Crystal & Symmetry & Case & Method & Remark & Result \\
\hline
gas-phase reaction MgCp2(NCMe) → MgCp2 + MeCN & - & NCMe: acetonitrile & PBE0-D3(BJ) & not checked against measurements & bond strength as the dissociation enthalpy at T = 298 K 18.8 kJ mol⁻¹; entropy of reaction at 298 K and 1 bar 106 J/(mol K) \\
NH3 adsorbed on α-quartz SiO2(10-10) with 7.6 vicinal silanols per nm² & - & molecularly adsorbed at 0.76 per nm² & r²SCAN+rVV10 & - & Bader net charge on the adsorbed molecule or its fragments 0.10 e; vacuum energy level shift on adsorption -0.63 eV \\
Cu & Fm$\bar{3}$m, #225 & freestanding (111) thin film (t = 3.1 nm), 15 atomic layers thick, top surface covered by an ordered fluorine overlayer at 9 atoms nm⁻², T = 300 K, current ∥ [10$\bar{1}$] & r²SCAN & not checked against measurements & ballistic conductance per unit width at E − E$_{F}$ = -0.2 eV 34.9 G₀/nm; ballistic conductance per unit width at E − E$_{F}$ = -0.1 eV 35.6 G₀/nm; ballistic conductance per unit width at E − E$_{F}$ = +0.1 eV 35.5 G₀/nm; ballistic conductance per unit width at E − E$_{F}$ = +0.2 eV 35.8 G₀/nm \\
amorphous In-Ga-Zn oxide (In:Ga:Zn = 4:1:1) & - & O atom (bonded to 3 In and 1 Zn; 2.82 Å from the defect) at an O vacancy holding one H (charge -1; as H on metal; the missing O was bonded to 1 In and 2 Ga; nearest metals Zn at 1.7 Å, In at 1.8 Å, In at 2.3 Å, In at 2.4 Å and Ga at 3.5 Å) & HSE06 on r²SCAN geometries & such values missed their lab check; a learned potential made the glass; metals trap two of the electrons, and in HSE06 such forms are almost never as stable as charge +1 & ¹⁷O quadrupolar coupling constant C_Q 4.12 MHz \\
V_O in a-InGaZnO$_{4}$ (cooling rate 270 K/ps) & - & realization no. 8 of the 168-atom cell & HSE06 (relaxed in HSE06) & a learned potential made the glass; not checked against measurements; corrected for the glass's own relaxation & percolation barrier for migration, referenced to the deepest site, charge +2 1.30 eV \\
SiCl3 adsorbed on Si-terminated tetragonal MoSi2(112) precovered with 3.2 CH per nm² & - & cell cross-section 1.24 nm^2 & RPBE//rev-vdW-DF2 & the same calculation in rev-vdW-DF2 missed its lab check on clean surfaces & formation energy referenced to gas-phase HCl, SiH$_{4}$ and H$_{2}$ -2.76 eV \\
ClF$_{3}$ on hydroxylated rutile SnO$_{2}$(110) (4.7 terminal OH, 4.7 bridging OH per nm²) & - & molecularly adsorbed at 0.78 per nm² & r²SCAN+rVV10 & a bond of the surface opens & slab deformation energy 0.87 eV; adsorbate distortion energy 0.52 eV; adsorbate-slab interaction energy, excluding deformation energies -2.35 eV; nonlocal vdW term of the adsorption energy -0.24 eV; change in zero-point energy upon adsorption 0.02 eV; highest adsorbate harmonic frequency 620 cm-1 \\
SiC & P63mc & Te on Si's site at the single Shockley stacking fault (3,1) on (0001), 4H polytype, Zhdanov numbers counted towards the Si face, charge 0 & r²SCAN (VASP) & not checked against measurements; a lower structure may be missing & segregation energy at the site closest to the fault plane (relative to the bulk cubic site, negative if bound) -0.197 eV \\
single interstitial V atom in a-Ru$_{50}$Ta$_{50}$ & - & seeded in the largest open-volume sites and relaxed, site-averaged & RPBE on r²SCAN geometries & not checked against measurements; a learned potential made the glass & E$_{sol}$ (ref. bulk V) 0.23 eV; solution energy at the saddle point of the lowest-barrier hop, relative to bulk V 1.45 eV \\
a free-standing (001) film of 5 cation layers cut from rutile (P42/mnm) TiO2 & - & bare & r²SCAN+rVV10 & not checked against measurements & abs. IP polar displacement, cations vs. anions, film center 0.163 Å; absolute out-of-plane polar displacement of the cations with respect to the anions at mid-film 0.000 Å \\
BaCeO$_{3}$ (perovskite) & - & fully relaxed Pnma, axes a$_{pc}$ ≤ b$_{pc}$ ≤ c$_{pc}$, single-domain response at 0 K and constant strain & LDA & - & static relative permittivity along the a axis 26.2; static dielectric constant along b 25.1; static dielectric constant along c 25.1 \\
tungsten adatom on a free-standing trigonal-prismatic (2H) WTe$_{2}$ monolayer & - & - & rev-vdW-DF2 & the same atoms are lower as another defect; not checked against measurements & binding energy of the free neutral atom to the sheet (positive if bound) 1.48 eV \\
monoclinic ZrO$_{2}$ & - & pair made of a substitutional Cl impurity at the O site and H in an interstitial position, charge +2, at a 3-fold site of O, C1 symmetry, local vibrational mode: the 2nd highest of 2, a bend or wag of H across its bond to O & RPBE at r²SCAN's lattice & - & harmonic frequency ω 868 cm-1 \\
gaseous FeF(CO)4⁺ & - & quintet, cation of: tetracarbonylfluoroiron & ωB97X-D3(BJ) & a ground state's spin is unsure & Fe-F internuclear distance 1.761 Å; shortest centre–ligand Fe–C bond distance 2.206 Å; longest Fe–C distance from the central atom to a ligand 2.314 Å; narrowest C–Fe–C angle 90 deg; largest carbon–iron–carbon bond angle 179 deg; smallest C–Fe–F valence angle 90 deg \\
unpassivated MgO(100) surface & - & etch step Br2(g) → Br (on 1 Mg) + Br (on 1 O) (Br2 breaking its Br-Br bond), supercell cross-section 1.41 nm² & r²SCAN+rVV10 & so low a frequency is only rough & lower bound on the imaginary frequency of the transition state 31 cm-1 \\
an O vacancy near the interface of amorphous HfO2 on amorphous InGaZnO4 & - & 4.1 Å into the amorphous InGaZnO4 from interface 2, at a site bonded to 1 Ga + 3 In, Fermi level at the VBM of amorphous InGaZnO4, against O2 molecules & r²SCAN & one site in one model; not checked against measurements & formation energy (q = +1) 2.16 eV; formation energy (q = 0) 3.83 eV \\
bare ruthenium(0001) & - & reaction HfCp(NMe2)3 → C11H22HfN3* + H* (by C-H scission; HfCp(NMe2)3 = (cyclopentadienyl)tris(dimethylamido)hafnium) at a full inhibitor layer of C6H6 (bound by C6H6 → C6H6*; 2.5 per nm²), less one molecule per cell,, simulation cell cross-section 1.57 nm² & r²SCAN+rVV10 & not checked against measurements; an unconfirmed saddle; the inhibitors move aside, over an unknown barrier & ΔE‡ relative to the separated reactants -0.84 eV; surface reaction barrier starting from the adsorbed state 0.70 eV; shift of the transition-state energy by the inhibitor, inhibited less uninhibited surface, each at its best site 2.21 eV \\
gaseous BCl3(NHMe2) & - & name: trichloro(dimethylamine)boron & B2GP-PLYP-D3(BJ)//ωB97X-D3(BJ) & not checked against measurements & first vertical ionization energy 10.22 eV; IE_ad (cation made up of loosely associated fragments) 9.18 eV \\
bixbyite In2O3 & Ia-3 & Fe on In's site, S6-symmetric In site, charge +2, 3 unpaired electrons, no free-carrier scattering & PBEsol (partly with r²SCAN force constants) + T-matrix and Boltzmann transport & the same calculation in r2SCAN missed its lab check on dopants that give free carriers; the defect's scattering is probably a little low; leaves out scattering by the defect's spin or reorientation; the change in the bonds probably reaches beyond the atoms calculated & n$_{defect}$ for a 10% reduction in κ$_{L}$ at room temperature 7.9e+19 cm^-3 \\
hydroxylated m-HfO$_{2}$($\bar{1}$11) with terminal and bridging OH coverages of 2.3 and 2.3 nm⁻² & - & surface Hf atom (bonded to 6 O, and to C of the adsorbate; 1.9 Å below the adsorbate-free surface's top heavy atom) beside intact adsorbed CO, at a coverage of 0.76/nm² & r²SCAN+rVV10 & - & length of the shortest hafnium–oxygen bond 2.00 Å; longest Hf–O bond 2.28 Å; hafnium–carbon bond distance to the adsorbate 2.54 Å \\
supported W_4 cluster on hydroxylated α-Al$_{2}$O$_{3}$(0001) at a bridging-OH density of 15.3 nm⁻² & - & minimum-energy configuration found, non-reacted with the surface & r²SCAN+rVV10 & this method missed its lab check; may include a change of the surface itself; rests on an intact structure that is metastable against reacting with the surface & E$_{b}$ = [n E$_{adatom}$/slab − E$_{cluster}$/slab − (n − 1) E$_{slab}$]/n 3.20 eV; detachment energy of one atom to an isolated adatom 4.84 eV; energy per metal atom referenced to the bulk phase of the metal 4.24 eV; average energy per atom needed to remove all atoms of the cluster from the surface to vacuum as free atoms 4.11 eV; E_2 + E_2 − E$_{N}$ (adsorbed clusters, N the total number of atoms) 5.39 eV \\
rutile-phase TiO$_{2}$ doped substitutionally with 1 Dy in place of Ti and interstitially with 1 H per 8 formula units & - & lowest-energy arrangement identified, zero stress, space group P1, ideal rutile cell setting with a ≤ b & PBEsol & not checked against measurements; undoped rutile TiO2 comes out much too soft; includes local shifts around the defects & mean Ti polar displacement along the a axis 0.084 Å; average polar displacement of Ti along b 0.054 Å; mean polar off-centring of titanium along the c axis 0.014 Å \\
cubic SrTiO$_{3}$ & - & As in an interstitial position & r²SCAN with HSE06 band edges & a lower state may be missing & highest stable charge q 5 e; lowest stable net charge -1 e \\
Cl⁻ + HfCl$_{3}$·py channel in gas-phase DEA to the pyridine adduct HfCl$_{4}$·py & - & py: pyridine & PBE0-D3(BJ)//ωB97X-D3(BJ) & not checked against measurements & reaction threshold energy from thermochemistry at 0 K 1.03 eV \\
Rh2Si & Pnma & (101) surface, outer planes as cut: Rh/Rh/Si/Si at depths of 0.0/0.2/0.5/1.5 Å, axes: 5.5 × 3.9 × 7.4 Å & optB88-vdW//rev-vdW-DF2 & not checked against measurements & electron work function 4.8 eV \\
TiAlN$_{2}$ & I4$_{1}$/amd, #141 & interstitial Zn (Zn$_{i}$) diffusion, ordered alloy & r²SCAN & - & Bader charge of Zn in the lowest-energy configuration 0.62 e; magnetic moment of the zinc atom in the minimum-energy configuration 0.0 μ_B; relaxation volume in the lowest-energy state 20.7 Å3; shortest Zn–N interatomic distance in the most stable configuration 1.86 Å; shortest Zn–Al interatomic distance in the most stable configuration 2.21 Å; shortest Zn–Ti interatomic distance in the most stable configuration 2.24 Å \\
gas-phase dissociative ionization e⁻ + Al(allyl)2 → Al(allyl) + allyl⁺ + 2 e⁻ & - & - & PBE0-D3(BJ)//ωB97X-D3(BJ) & not checked against measurements & reaction threshold energy from thermochemistry at 0 K 9.43 eV \\
amorphous SiOCN with 11% H (modelled as Si40O40N18C10H14) & - & reaction Si-O + HF → Si-F + H-O of one molecule with one Si-O bond, at one 1.65 Å bond picked for a low transition state, with the attacked Si bonded to 1 O, 2 N and 1 C, and the leaving O to 2 Si at an angle of 121° to the bond & transition-state theory on r²SCAN+rVV10 & not checked against measurements; the glass is a bond-switching model; the highest of 2 saddles; no tunnelling or back reaction & common logarithm of the preexponential factor A in s⁻¹ (T = 25 °C, zero-point contribution included) 13.1; log₁₀ k (k in s⁻¹, from the reactant complex, 400 °C) 6.9; log10 of the reaction rate per bond in s⁻¹ at 400 °C, in equilibrium with the gas at 1 bar 4.8; common logarithm of the preexponential factor A in s⁻¹ (T = 400 °C, zero-point contribution included) 12.3; log₁₀ k (k in s⁻¹, from the reactant complex, 900 °C) 9.0; log10 of the reaction rate per bond in s⁻¹ at 900 °C, in equilibrium with the gas at 1 bar 5.1 \\
amorphous In-Ga-Zn-O (In:Ga:Zn = 2:2:1) & - & O atom (bonded to 2 In, 1 Ga and 1 Zn at 1.96 to 2.19 Å), defect-free, melt-quenched sample 5 & LAK on r²SCAN geometries & such values missed their lab check; a learned potential made the glass & ¹⁷O quadrupolar coupling constant C_Q 4.42 MHz \\
two-atom system of uncharged Nb and Ag in free space & - & lowest-lying state found, measured from the free-atom dissociation limit & scalar-relativistic ωB97M-V & not checked against measurements & interatomic potential energy U(r) at r = 1.3 Å 53.07 eV; interatomic potential energy U(r) at r = 1.4 Å 34.58 eV; interatomic potential energy U(r) at r = 1.5 Å 22.56 eV; interatomic potential energy U(r) at r = 1.6 Å 14.65 eV; interatomic potential energy U(r) at r = 1.8 Å 5.850 eV; interatomic potential energy U(r) at r = 2 Å 1.797 eV \\
BAs & F$\bar{4}$3m, #216 & Ge solute atom at an B lattice site, coherent TB on (111),, rotation twin, charge state +1, relative to the same bulk site on the lower-energy side of the polar boundary & PBEsol on rescaled r²SCAN geometries (VASP) & not checked against measurements; uncertain by about 0.005 eV from the potential step across the fault & segregation energy E$_{seg}$ (negative if favourable) in locally hexagonal stacking, 1.1 Å from the fault centre on the anion-face side -0.083 eV; segregation energy in a cubic-stacked layer 1.7 Å from the fault centre towards the cation face -0.001 eV \\
substitutional Mo at a top-layer Al site of the Al/Ni-terminated NiAl(110) surface & - & - & BEEF-vdW on rescaled rev-vdW-DF2 geometries & the same calculation in rev-vdW-DF2 missed its lab check on pure metals & substitution energy E$_{sub}$ (Mo on the Al site, elemental solid reference states) 2.38 eV; segregation energy ΔE$_{seg}$ referenced to a like site 4.2 Å beneath the surface (negative values favour this site) 0.05 eV \\